Relaxed structures from a DFT study of interstitial Ag at the perfect screw dislocation in Ge (Fd-3m)

They can include metastable forms and reference structures, such as a clean host or a free molecule. Learned potentials proposed many of the starting structures, and made any amorphous part.

The defect in the dipole's cell (AgGe576, charge -1), relaxed in r2SCAN:
577
Lattice="21.2816 -19.7002 2.0054 20.7081 19.7002 -2.014 0 0 16.0607" pbc="T T T"
Ge 30.171 10.258 -1.001
Ge 27.835 9.491 -0.768
Ge 13.866 6.897 -0.661
Ge 13.874 9.355 -0.728
Ge 25.517 6.2 -0.558
Ge 16.191 10.198 -0.585
Ge 23.173 10.289 -0.567
Ge 16.193 12.656 -0.557
Ge 25.487 13.595 -0.608
Ge 18.552 6.136 -0.489
Ge 20.865 6.983 -0.477
Ge 20.857 9.443 -0.521
Ge 23.167 12.75 -0.516
Ge 18.505 13.504 -0.472
Ge 18.583 3.679 -0.34
Ge 18.487 15.962 -0.332
Ge 20.788 16.822 -0.311
Ge 20.722 19.276 -0.052
Ge 14.187 -0.476 0.05
Ge 16.444 0.379 -0.035
Ge 40.833 0.406 -0.002
Ge 5.836 0.476 0.096
Ge 30.049 0.562 0.306
Ge 25.744 -3.668 0.401
Ge 14.114 -2.939 0.369
Ge 5.71 2.922 0.378
Ge 36.073 3.624 0.393
Ge 33.761 2.755 0.535
Ge 28.06 -2.822 0.556
Ge 8.043 3.668 0.626
Ge 11.826 -6.295 0.745
Ge 11.836 -3.876 0.661
Ge 8.045 6.146 0.733
Ge 30.463 -6.985 0.875
Ge 31.35 6.976 0.887
Ge 10.36 9.41 1.01
Ge 31.357 9.435 0.956
Ge 9.471 -6.983 1.085
Ge 10.36 6.945 1.092
Ge 32.793 -6.22 1.225
Ge 28.996 6.282 1.216
Ge 12.7 10.171 1.239
Ge 32.818 -3.759 1.327
Ge 28.983 3.86 1.296
Ge 26.671 10.303 1.287
Ge 26.673 12.769 1.348
Ge 7.065 -2.769 1.439
Ge 12.752 2.796 1.407
Ge 15.05 6.105 1.399
Ge 17.364 9.397 1.441
Ge 24.347 9.478 1.424
Ge 15.02 13.465 1.439
Ge 22.037 6.17 1.539
Ge 17.37 6.938 1.493
Ge 24.35 7.019 1.458
Ge 19.68 10.241 1.487
Ge 19.671 12.7 1.531
Ge 21.984 13.546 1.519
Ge 4.752 -3.637 1.566
Ge 35.132 -2.959 1.578
Ge 26.705 2.922 1.592
Ge 15.07 3.643 1.555
Ge 10.753 -0.569 1.674
Ge 19.754 2.857 1.704
Ge 22.058 3.71 1.681
Ge 21.953 16.004 1.667
Ge 35.064 -0.511 1.867
Ge 26.632 0.458 1.916
Ge 17.531 -0.455 2.037
Ge 24.373 -0.399 1.996
Ge 2.294 0.439 1.991
Ge 12.97 0.369 1.967
Ge 19.828 0.403 1.984
Ge 37.355 0.373 1.982
Ge 6.966 -0.34 2.129
Ge 20.047 -16.84 2.27
Ge 22.349 -15.983 2.292
Ge 22.232 -3.701 2.298
Ge 17.59 -2.912 2.273
Ge 24.536 -2.846 2.339
Ge 37.267 2.824 2.345
Ge 22.322 -13.526 2.431
Ge 19.953 -7.002 2.436
Ge 22.267 -6.157 2.447
Ge 15.286 -3.757 2.379
Ge 4.542 3.742 2.391
Ge 17.657 -12.764 2.476
Ge 24.635 -12.685 2.512
Ge 17.648 -10.304 2.527
Ge 24.632 -10.226 2.542
Ge 19.964 -9.461 2.48
Ge 15.3 -6.213 2.522
Ge 15.337 -13.608 2.568
Ge 26.954 -6.926 2.617
Ge 10.624 -2.897 2.606
Ge 12.984 -9.497 2.734
Ge 26.949 -9.384 2.683
Ge 12.988 -7.046 2.739
Ge 29.31 -3.659 2.681
Ge 32.548 3.651 2.661
Ge 29.292 -6.131 2.814
Ge 9.198 3.006 2.76
Ge 32.544 6.116 2.816
Ge 30.081 0.612 2.913
Ge 9.1 0.596 3.049
Ge 30.175 10.273 3.018
Ge 33.992 -7.082 3.235
Ge 8.299 -6.123 3.161
Ge 30.2 3.019 3.219
Ge 11.547 6.109 3.171
Ge 8.316 -3.652 3.286
Ge 31.64 -2.946 3.315
Ge 11.548 3.64 3.318
Ge 27.835 7.039 3.278
Ge 13.866 9.391 3.305
Ge 27.841 9.495 3.27
Ge 13.871 6.926 3.367
Ge 16.191 10.206 3.433
Ge 23.17 10.28 3.449
Ge 25.484 13.581 3.399
Ge 18.545 6.128 3.526
Ge 25.519 6.207 3.46
Ge 20.86 6.976 3.537
Ge 20.855 9.435 3.493
Ge 16.186 12.663 3.462
Ge 23.166 12.739 3.498
Ge 18.498 13.512 3.547
Ge 36.297 -3.779 3.582
Ge 3.547 -2.837 3.636
Ge 16.262 2.817 3.622
Ge 25.531 3.75 3.589
Ge 38.598 -2.918 3.698
Ge 23.23 2.895 3.709
Ge 18.572 3.669 3.674
Ge 18.475 15.972 3.69
Ge 20.778 16.826 3.711
Ge 38.549 -0.461 3.947
Ge 27.967 -0.343 3.869
Ge 3.38 -0.393 3.989
Ge 20.996 -0.423 4.018
Ge 16.305 0.37 3.992
Ge 23.275 0.441 3.985
Ge 34.027 0.381 3.963
Ge 40.844 0.401 3.996
Ge 20.696 19.278 3.995
Ge 31.825 -0.602 4.096
Ge 13.987 -0.492 4.101
Ge 5.636 0.463 4.079
Ge 23.521 -16.808 4.275
Ge 18.87 -16.028 4.312
Ge 18.761 -3.732 4.298
Ge 21.066 -2.877 4.274
Ge 21.15 -12.721 4.449
Ge 18.789 -6.189 4.437
Ge 25.743 -3.644 4.408
Ge 14.113 -2.94 4.385
Ge 5.709 2.924 4.395
Ge 36.078 3.645 4.414
Ge 18.835 -13.568 4.46
Ge 25.805 -13.503 4.524
Ge 21.14 -10.26 4.49
Ge 23.459 -9.419 4.534
Ge 16.475 -7.029 4.517
Ge 23.452 -6.956 4.48
Ge 28.058 -2.777 4.534
Ge 14.165 -12.785 4.624
Ge 16.48 -9.488 4.55
Ge 25.771 -6.111 4.577
Ge 11.78 -3.687 4.638
Ge 33.766 2.795 4.562
Ge 28.127 -12.689 4.695
Ge 14.165 -10.33 4.691
Ge 28.127 -10.233 4.707
Ge 11.781 -6.165 4.746
Ge 7.988 3.858 4.682
Ge 8 6.278 4.764
Ge 30.461 -6.994 4.89
Ge 31.357 6.965 4.889
Ge 30.456 -9.453 4.964
Ge 10.362 9.426 5.027
Ge 31.355 9.427 4.964
Ge 9.466 -6.964 5.109
Ge 10.356 6.965 5.101
Ge 32.819 -6.314 5.216
Ge 29.032 6.185 5.232
Ge 32.838 -3.897 5.289
Ge 29.016 3.718 5.313
Ge 12.689 10.211 5.285
Ge 26.659 10.316 5.304
Ge 7.074 -2.809 5.42
Ge 15.05 6.086 5.413
Ge 24.344 9.473 5.442
Ge 26.66 12.772 5.37
Ge 12.762 2.756 5.452
Ge 17.369 6.933 5.51
Ge 24.346 7.014 5.475
Ge 17.364 9.395 5.457
Ge 19.682 10.24 5.501
Ge 19.677 12.701 5.542
Ge 15.016 13.475 5.464
Ge 21.992 13.551 5.531
Ge 4.758 -3.658 5.571
Ge 35.115 -2.969 5.583
Ge 26.7 2.931 5.603
Ge 15.077 3.619 5.575
Ge 22.033 6.171 5.554
Ge 9.069 0.55 5.692
Ge 19.752 2.857 5.716
Ge 22.056 3.713 5.693
Ge 21.963 16.011 5.677
Ge 35.18 -0.516 5.903
Ge 26.806 0.483 5.881
Ge 17.536 -0.458 6.002
Ge 6.853 -0.387 5.994
Ge 24.494 -0.39 5.995
Ge 19.819 0.402 5.973
Ge 37.432 0.368 6.01
Ge 12.852 0.323 6.131
Ge 2.288 0.436 6.061
Ge 20.047 -16.845 6.283
Ge 22.351 -15.994 6.305
Ge 22.246 -3.689 6.315
Ge 17.586 -2.912 6.279
Ge 22.326 -13.535 6.445
Ge 15.283 -3.761 6.398
Ge 24.557 -2.837 6.36
Ge 37.273 2.817 6.354
Ge 4.54 3.741 6.404
Ge 17.66 -12.754 6.493
Ge 24.64 -12.691 6.528
Ge 17.653 -10.295 6.543
Ge 19.969 -9.453 6.498
Ge 19.96 -6.994 6.455
Ge 15.301 -6.218 6.529
Ge 22.276 -6.149 6.464
Ge 15.343 -13.593 6.593
Ge 24.63 -10.234 6.557
Ge 26.946 -6.955 6.625
Ge 9.199 2.875 6.627
Ge 12.978 -9.494 6.717
Ge 26.955 -9.42 6.69
Ge 12.979 -7.035 6.702
Ge 29.264 -3.67 6.657
Ge 31.701 -0.627 6.677
Ge 32.531 3.662 6.686
Ge 29.269 -6.138 6.821
Ge 10.625 -3.024 6.77
Ge 32.53 6.129 6.836
Ge 30.172 10.256 7.03
Ge 10.724 -0.615 7.062
Ge 8.28 -6.123 7.187
Ge 31.608 -3.016 7.185
Ge 11.528 6.104 7.177
Ge 33.972 -7.027 7.298
Ge 8.276 -3.657 7.332
Ge 30.209 2.963 7.317
Ge 11.509 3.631 7.3
Ge 27.834 7.03 7.258
Ge 13.872 9.361 7.306
Ge 27.839 9.482 7.263
Ge 13.865 6.901 7.371
Ge 16.189 10.202 7.447
Ge 25.489 13.593 7.425
Ge 18.554 6.135 7.542
Ge 25.521 6.198 7.472
Ge 20.859 9.441 7.51
Ge 23.175 10.287 7.465
Ge 16.189 12.662 7.476
Ge 23.17 12.748 7.516
Ge 36.28 -3.769 7.596
Ge 3.568 -2.84 7.642
Ge 16.281 2.822 7.647
Ge 25.53 3.741 7.612
Ge 20.867 6.982 7.554
Ge 18.503 13.505 7.558
Ge 38.582 -2.913 7.724
Ge 23.226 2.892 7.719
Ge 18.585 3.678 7.691
Ge 18.48 15.964 7.697
Ge 20.783 16.823 7.718
Ge 33.795 0.319 7.829
Ge 30.022 0.593 7.919
Ge 38.519 -0.46 8.01
Ge 3.522 -0.391 8.011
Ge 20.984 -0.423 8.013
Ge 27.827 -0.4 8.012
Ge 16.445 0.377 7.998
Ge 23.285 0.436 7.961
Ge 40.805 0.403 8.036
Ge 20.715 19.277 7.975
Ge 14.188 -0.476 8.081
Ge 5.838 0.477 8.128
Ge 23.514 -16.806 8.301
Ge 18.87 -16.025 8.326
Ge 18.756 -3.726 8.309
Ge 21.063 -2.877 8.286
Ge 25.75 -3.662 8.429
Ge 14.115 -2.94 8.4
Ge 5.711 2.924 8.409
Ge 36.06 3.619 8.418
Ge 18.837 -13.567 8.473
Ge 25.808 -13.501 8.548
Ge 21.151 -12.722 8.46
Ge 21.142 -10.263 8.503
Ge 23.459 -9.421 8.548
Ge 16.467 -7.029 8.533
Ge 23.451 -6.961 8.497
Ge 18.782 -6.185 8.451
Ge 14.152 -12.767 8.641
Ge 16.476 -9.487 8.566
Ge 25.771 -6.124 8.59
Ge 28.073 -2.821 8.579
Ge 33.741 2.749 8.553
Ge 14.149 -10.301 8.703
Ge 11.836 -3.876 8.692
Ge 8.044 3.671 8.656
Ge 28.122 -12.665 8.763
Ge 28.124 -10.211 8.753
Ge 11.826 -6.296 8.775
Ge 8.046 6.15 8.763
Ge 30.452 -6.969 8.902
Ge 31.352 6.971 8.916
Ge 30.46 -9.438 8.983
Ge 10.359 9.418 9.038
Ge 31.357 9.431 8.986
Ge 9.472 -6.985 9.116
Ge 10.361 6.951 9.121
Ge 29.002 6.261 9.247
Ge 32.761 -6.154 9.252
Ge 28.986 3.83 9.322
Ge 12.694 10.197 9.262
Ge 26.676 10.294 9.319
Ge 32.768 -3.655 9.352
Ge 12.752 2.795 9.437
Ge 15.051 6.102 9.427
Ge 26.676 12.762 9.38
Ge 7.067 -2.77 9.469
Ge 17.371 6.938 9.522
Ge 24.354 7.015 9.489
Ge 17.364 9.397 9.47
Ge 24.349 9.474 9.456
Ge 19.68 10.241 9.516
Ge 15.013 13.482 9.468
Ge 21.985 13.546 9.547
Ge 4.754 -3.639 9.597
Ge 35.111 -2.945 9.608
Ag 31.625 -0.443 9.641
Ge 26.703 2.923 9.623
Ge 15.07 3.641 9.584
Ge 22.041 6.168 9.57
Ge 19.672 12.7 9.559
Ge 10.754 -0.57 9.705
Ge 19.758 2.855 9.734
Ge 22.063 3.707 9.711
Ge 21.953 16.004 9.693
Ge 34.944 -0.503 9.901
Ge 24.395 -0.398 10.026
Ge 2.29 0.439 10.019
Ge 12.97 0.369 9.997
Ge 19.838 0.402 10.012
Ge 37.279 0.381 10.015
Ge 26.661 0.465 9.952
Ge 17.538 -0.456 10.066
Ge 6.97 -0.341 10.158
Ge 20.039 -16.842 10.303
Ge 22.344 -15.985 10.324
Ge 22.236 -3.7 10.328
Ge 17.593 -2.913 10.303
Ge 15.287 -3.758 10.409
Ge 24.542 -2.847 10.37
Ge 37.247 2.83 10.378
Ge 4.542 3.743 10.421
Ge 22.319 -13.526 10.462
Ge 17.652 -12.767 10.505
Ge 24.634 -12.684 10.543
Ge 19.963 -9.462 10.51
Ge 19.954 -7.002 10.467
Ge 22.268 -6.157 10.478
Ge 15.329 -13.61 10.596
Ge 17.646 -10.306 10.557
Ge 24.633 -10.224 10.573
Ge 15.3 -6.214 10.552
Ge 10.624 -2.898 10.637
Ge 26.95 -9.378 10.714
Ge 26.954 -6.918 10.65
Ge 29.312 -3.638 10.723
Ge 32.548 3.64 10.699
Ge 12.984 -9.499 10.764
Ge 12.988 -7.048 10.77
Ge 29.293 -6.117 10.849
Ge 9.199 3.006 10.789
Ge 32.54 6.11 10.849
Ge 30.175 10.267 11.049
Ge 9.102 0.596 11.079
Ge 8.3 -6.126 11.192
Ge 11.548 6.111 11.198
Ge 33.978 -7.045 11.254
Ge 8.316 -3.654 11.317
Ge 30.196 3.036 11.271
Ge 11.549 3.641 11.347
Ge 27.843 7.018 11.315
Ge 13.866 9.394 11.321
Ge 27.845 9.48 11.303
Ge 31.608 -2.832 11.416
Ge 30.039 0.628 11.358
Ge 13.872 6.929 11.389
Ge 25.484 13.581 11.427
Ge 25.521 6.203 11.493
Ge 20.855 9.434 11.522
Ge 16.191 10.21 11.459
Ge 23.171 10.279 11.478
Ge 16.185 12.667 11.486
Ge 23.166 12.739 11.527
Ge 36.287 -3.759 11.615
Ge 25.534 3.747 11.627
Ge 18.546 6.127 11.554
Ge 20.861 6.975 11.565
Ge 18.498 13.514 11.572
Ge 38.593 -2.913 11.725
Ge 3.548 -2.837 11.664
Ge 16.263 2.815 11.651
Ge 23.232 2.892 11.741
Ge 18.574 3.668 11.702
Ge 18.479 15.974 11.713
Ge 20.781 16.827 11.736
Ge 38.525 -0.455 11.964
Ge 3.382 -0.392 12.014
Ge 21.004 -0.423 12.048
Ge 27.894 -0.385 11.961
Ge 16.307 0.369 12.019
Ge 23.288 0.437 12.017
Ge 40.83 0.404 12.016
Ge 20.699 19.28 12.011
Ge 13.988 -0.493 12.13
Ge 33.954 0.382 12.072
Ge 5.638 0.463 12.106
Ge 23.52 -16.807 12.304
Ge 18.858 -16.03 12.343
Ge 18.762 -3.733 12.328
Ge 21.067 -2.878 12.304
Ge 25.729 -3.656 12.448
Ge 14.113 -2.941 12.414
Ge 5.71 2.924 12.424
Ge 18.829 -13.57 12.49
Ge 21.145 -12.724 12.48
Ge 21.137 -10.263 12.52
Ge 16.474 -7.031 12.547
Ge 23.446 -6.962 12.513
Ge 18.788 -6.191 12.467
Ge 36.066 3.647 12.454
Ge 25.806 -13.501 12.554
Ge 16.478 -9.491 12.581
Ge 23.456 -9.423 12.565
Ge 25.765 -6.119 12.612
Ge 28.046 -2.811 12.592
Ge 31.756 -0.547 12.594
Ge 33.75 2.805 12.621
Ge 14.162 -12.79 12.656
Ge 28.128 -12.686 12.725
Ge 14.163 -10.333 12.722
Ge 28.129 -10.228 12.738
Ge 11.781 -3.689 12.669
Ge 7.988 3.858 12.711
Ge 11.781 -6.168 12.777
Ge 8.001 6.277 12.793
Ge 30.466 -6.985 12.923
Ge 31.355 6.956 12.926
Ge 30.459 -9.446 12.995
Ge 31.354 9.42 12.998
Ge 9.466 -6.968 13.141
Ge 10.356 6.964 13.129
Ge 10.364 9.424 13.055
Ge 32.821 -6.288 13.25
Ge 32.858 -3.861 13.341
Ge 29.033 6.171 13.286
Ge 12.696 10.2 13.305
Ge 26.658 10.316 13.33
Ge 29.02 3.696 13.398
Ge 15.049 6.087 13.438
Ge 26.659 12.772 13.397
Ge 7.074 -2.81 13.45
Ge 12.762 2.756 13.481
Ge 17.368 6.933 13.537
Ge 24.345 7.014 13.505
Ge 17.364 9.395 13.483
Ge 24.343 9.473 13.471
Ge 19.682 10.241 13.529
Ge 15.023 13.473 13.491
Ge 4.758 -3.658 13.599
Ge 35.133 -2.939 13.632
Ge 26.696 2.926 13.645
Ge 15.077 3.62 13.602
Ge 22.032 6.171 13.584
Ge 19.676 12.702 13.569
Ge 21.991 13.552 13.559
Ge 9.068 0.55 13.721
Ge 19.751 2.856 13.745
Ge 22.056 3.712 13.723
Ge 21.963 16.012 13.705
Ge 17.535 -0.458 14.03
Ge 35.204 -0.482 13.962
Ge 6.852 -0.387 14.023
Ge 24.479 -0.394 14.048
Ge 19.818 0.401 13.999
Ge 37.455 0.379 14.044
Ge 26.78 0.48 13.965
Ge 2.29 0.437 14.082
Ge 12.852 0.324 14.16
Ge 20.044 -16.844 14.311
Ge 22.349 -15.995 14.333
Ge 22.239 -3.692 14.348
Ge 17.585 -2.913 14.309
Ge 15.282 -3.763 14.428
Ge 24.547 -2.842 14.398
Ge 37.28 2.824 14.387
Ge 4.54 3.74 14.433
Ge 22.324 -13.535 14.475
Ge 17.657 -12.755 14.525
Ge 19.966 -9.455 14.528
Ge 19.957 -6.996 14.486
Ge 22.272 -6.151 14.496
Ge 15.339 -13.593 14.627
Ge 24.639 -12.692 14.558
Ge 17.65 -10.296 14.574
Ge 24.63 -10.236 14.588
Ge 15.3 -6.219 14.559
Ge 12.977 -9.498 14.749
Ge 26.956 -9.423 14.722
Ge 12.979 -7.038 14.733
Ge 26.947 -6.958 14.659
Ge 29.275 -3.681 14.717
Ge 9.199 2.874 14.657
Ge 32.506 3.639 14.745
Ge 10.625 -3.024 14.8
Ge 29.274 -6.147 14.86
Ge 32.523 6.112 14.874
Ge 10.724 -0.615 15.091
Ge 8.279 -6.123 15.216
Ge 31.777 -0.67 15.177
Ge 11.528 6.103 15.206
Ge 33.984 -7.045 15.316
Ge 31.632 -3.083 15.291
Ge 11.509 3.63 15.33
Ge 27.827 7.042 15.291
Ge 8.276 -3.656 15.363
Ge 30.196 2.882 15.41
Ge 36.3 -3.771 15.628
Ge 25.525 3.743 15.65
Ge 3.568 -2.839 15.67
Ge 16.279 2.825 15.676
Ge 38.599 -2.914 15.752
Ge 23.22 2.893 15.751
Ge 33.908 0.324 15.938
Ge 38.56 -0.46 16.028
Ge 3.519 -0.39 16.038
Ge 20.967 -0.424 16.045
Ge 23.262 0.436 15.999
Ge 27.843 -0.396 16.06
Ge 23.515 -16.806 16.328
Ge 18.752 -3.728 16.341
Ge 21.056 -2.878 16.318
Ge 18.875 -16.021 16.356
Ge 18.84 -13.564 16.503
Ge 21.153 -12.721 16.491
Ge 21.141 -10.263 16.534
Ge 23.448 -6.964 16.528
Ge 18.779 -6.188 16.482
Ge 25.808 -13.503 16.577
Ge 16.472 -9.491 16.597
Ge 23.458 -9.422 16.579
Ge 16.464 -7.031 16.564
Ge 25.767 -6.129 16.622
Ge 14.147 -12.775 16.676
Ge 14.145 -10.307 16.736
Ge 28.122 -12.67 16.792
Ge 28.124 -10.217 16.784
Ge 30.462 -9.449 17.014
